Computed values

Formula & Case & Theory & Remark & Result \\
\hline
hydrolysis of Si-O in Si(OH)F$_2$-OH by water with H$_3$PO$_4$ assisting, in aqueous solution & 3 further explicit waters, etchant at 1 mol/L, associative path & r2SCAN-D4/SMD//B3LYP-D4 & this method missed its lab check; in ωB97M-V/SMD it lies below a neighboring minimum, so is no barrier from that side & G$_{rel}$ of the 3rd TS (H transfer, T = 25 °C, zero at separated reactants) 14.9 kJ/mol \\
attack of aqueous HF$_2$⁻ on the SiGe cluster model SiF$_3$-Si(SiH$_3$)(GeH$_3$)$_2$ with cleavage of the Si–Si bond & 3 further explicit waters, etchant at 1 mol/L, associative path & LC-ωPBE-D3(BJ)/SMD//B3LYP-D4 & this method missed its lab check; the vibrations don't confirm a saddle & ΔG(TS3) vs. separated reactants, Si–Si bond breaking, T = 25 °C 46.1 kJ/mol \\
wet-etch step in which aqueous HF$_2$⁻ breaks the Y-O bond of the Y$_2$O$_3$ cluster model Y(OH)F(H$_2$O)-OY(OH)$_2$(H$_2$O) & 3 further explicit waters, etchant at 1 mol/L, a path on which the metal first binds the new group & PBE0-D3(BJ)/SMD//B3LYP-D4 & this method missed its lab check; includes the metal's uptake of water; the metal may hold too few waters; forms with a further bridge, which can be much lower, were left out & Gibbs energy of the third transition state relative to the separated reactants (Y-O forms and Y-O breaks, 25 °C) -71.8 kJ/mol \\
Si-Ge bond breaking by HF(aq) plus H$_3$O⁺(aq) in SiGe modeled as a Si(OH)$_3$-GeH$_3$ cluster & 3 further explicit waters, etchant at 1 mol/L, its parts already together, associative path & LC-ωPBE-D3(BJ)/SMD//B3LYP-D4 & this method missed its lab check; in ωB97M-V/SMD it lies below a neighboring minimum, so is no barrier from that side & Gibbs free energy change at 25 °C from the separated reactants to the third transition state (2 H transfers) 80.8 kJ/mol \\
the aqueous cleavage of the Al-P bond of Al(OH)2(H2O)-PH2 (a cluster model of AlP) by HF & 3 further explicit waters, etchant at 1 mol/L, a path on which the metal first binds the new group & DLPNO-CCSD(T)/CBS//B3LYP-D4 plus ωB97M-V/SMD solvation & this method missed its lab check; no saddle was found, so a constrained structure stands in for it; includes the metal's uptake of water; the metal may hold too few waters & ΔG(TS3, Al–P cleavage) vs. separated reactants at 25 °C -99.9 kJ/mol \\
Si nitride Si-N bond cleavage by H$_2$PO$_4$⁻ (Si(NHSiH$_3$)(NH$_2$)$_2$-NHSiH$_3$ cluster, aqueous phase) & 3 further explicit waters, etchant at 1 mol/L, associative path & ωB97M-V/SMD//B3LYP-D4 & this method missed its lab check & ΔG(TS3, Si–N cleavage) vs. separated reactants at 25 °C 6.9 kJ/mol; Gibbs free energy of the product complex relative to the separated reactants at 25 °C -28.5 kJ/mol \\
aqueous cleavage of the Si-Si bond of SiH(OSiH3)2-SiH3 (a cluster model of silicon's native oxide) by water (helped by NH3) & 3 further explicit waters, etchant at 1 mol/L, associative path & ωB97M-V/C-PCM//B3LYP-D4 & this method missed its lab check; in ωB97M-V/SMD it lies below a neighboring minimum, so is no barrier from that side & G$_{rel}$ of the 3rd TS (H transfer, T = 25 °C, zero at separated reactants) 20.9 kJ/mol \\
HCl-induced Ti–O bond scission in Ti(OH)$_3$-OSi(OH)$_3$ (a cluster representing titanium silicate) in water & 3 further explicit waters, etchant at 1 mol/L, its parts already together, a path on which the metal first binds the new group & LC-ωPBE-D3(BJ)/SMD//B3LYP-D4 & this method missed its lab check; the vibrations don't confirm a saddle; includes the metal's uptake of water; the metal may hold too few waters; forms with a further bridge, which can be much lower, were left out & ΔG(TS3, Ti–O cleavage) vs. separated reactants at 25 °C -1.1 kJ/mol \\